| crystal | symmetry | system | observed | method | remark | result |
|---|---|---|---|---|---|---|
| SnSi3C4 | P-43m, no. 215 | - | - | DFT-PBEsol | doubtful: it includes the strain energy of another functional's geometry | enthalpy of formation 0.1 eV per atom |
| SnBiSbS4 | R3m, no. 160 | atomically thin sheet, 2L | - | DFT (LDA) | doubtful | electron affinity 5.2 eV |
| lanthanum yttrium oxide (11-20) | P3m1, no. 156 | 3.8 Å thin film | - | DFT-PBE | - | electron affinity 1.6 eV |
| SnGe3O8 | P2, no. 3 | V_Ge^{×} defect (site 1 of 3), 24-site supercell | - | DFT-r2SCAN | - | total spin moment per cell 4 Bohr magnetons; highest spin moment of any atom 0.644 Bohr magnetons |
| Fe4Ni (001) | I4/mmm, no. 139 | 21.3 Å thin film | - | revPBE | - | density of electronic states g(E) within roughly 0.2 eV on either side of the Fermi level 0.941 states/eV per atom; spin polarisation in the vicinity of the Fermi level -66.18 %; highest spin moment of any atom 3.039 Bohr magnetons |
| SnSi2O6 | C2, no. 5 | V_O^{×} defect (site 2 of 3), 36-atom host supercell, chemical potentials taken from the elemental phases | - | BLYP | doubtful: it includes the strain energy of another functional's geometry | E_f 5.0 eV |
| zinc blende silicon carbide | - | - | bulk modulus = 224 GPa (β (cubic)) | DFT-PBE | - | bulk modulus K 212 GPa |
| TiNbB2 | Amm2 | neutral H interstitial, 28-atom cell, from the pure elements | - | PET-OMat-S (machine-learned potential) | - | E_f 0.0 eV |
| AuYS2 (11-20) | P3m1, no. 156 | 11.0 Å thin film | - | PBEsol0 | - | ionization potential (IP) 4.9 eV |
| IrCu (110) | P4/mmm, no. 123 | 7.5 Å thin film | - | DFT-r2SCAN | - | density of electronic states g(E) within roughly 0.2 eV on either side of the Fermi level 1.591 states/eV per atom |
| α-zirconium nitride iodide | Pmmn, no. 59 | atomically thin sheet, 2L | - | r2SCAN+rVV10 | - | ionization potential (IP) 6.1 eV |
| TaSiC2 | P3m1, no. 156 | Nb_Ta defect (site 1 of 2), biaxially strained by +1.5% in the ordered crystal's own (0001) plane, 1 out of 8 | - | DFT-PBEsol | - | density of electronic states g(E) within roughly 0.4 eV on either side of the Fermi level 0.248 states/eV per atom |
| SnGeO4 | Cmmm, no. 65 | V_Ge^{×} defect, 24-atom host supercell, chemical potentials taken from the elemental phases | - | SevenNet-l3i5+D3(BJ) (machine-learned potential) | - | E_f 11.6 eV |
| magnesium cobalt sulfide | Fd-3m, no. 227 | I_S defect, site fraction 1/16 | - | DFT (LDA) | doubtful: it includes the strain energy of another functional's geometry | substitution energy 1.5 eV |
| potassium triselenide (110) | Cmc21, no. 36 | 12.0 Å thin film | - | HSE06@PBE | - | calculated minimum vertical band gap 1.730 eV |
| cubic Laves phase CaPd2 | - | Cd_Pd defect, site fraction 1/16 | - | DFT-PBEsol | doubtful: it includes the strain energy of another functional's geometry | substitution energy 0.2 eV |
| Si2CGe | Cm, no. 8 | - | - | DFT-PBE | - | lattice parameter a 11.51 angstrom; unit cell dimension b 3.443 angstrom; c-axis lattice parameter 6.249 angstrom; density 3.828 g/cm^3; mean distance to the closest neighbouring atom 2.042 angstrom; ∠(a, c) of the conventional cell 99.53 deg |
| Lu4MgHgS8 | F-43m | - | - | mBJ | - | calculated band gap 2.1 eV |
| HfTaS2Se2 | P2/m | sheet, 2 layers | - | DFT (LDA) | - | workfunction 5.2 eV |
| HfNbCN | R3m, no. 160 | at a (0001) biaxial strain of +1.5% | - | DFT-PBEsol | - | lattice parameter a 3.211 angstrom; c-axis lattice parameter 15.41 angstrom |
| ThRu3B2 | P6/mmm, no. 191 | V_Th^{×} defect, 36-atom host supercell, chemical potentials taken from the elemental phases | - | PET-OMat-S (machine-learned potential) | - | E_f 2.6 eV |
| platinum disulfide | P-3m1, no. 164 | Pt_i^{×} defect, sulfur-rich, 27 atoms/cell | - | optB86b-vdW | doubtful: it includes the strain energy of another functional's geometry | E_f 4.5 eV |
| AlBNSb (11-20) | R3m, no. 160 | 8.5 Å thin film | - | DFT-PBEsol | - | density of electronic states g(E) within roughly 0.2 eV on either side of the Fermi level 0.130 states/eV per atom |
| Ge2SSe | P21/m, no. 11 | atomically thin sheet, 1-layer-thick film | - | rev-vdW-DF2 | - | mean distance to the closest neighbouring atom 2.468 angstrom; distance between the outermost atomic planes 2.502 angstrom; lattice parameter a 3.837 angstrom; unit cell dimension b 4.264 angstrom |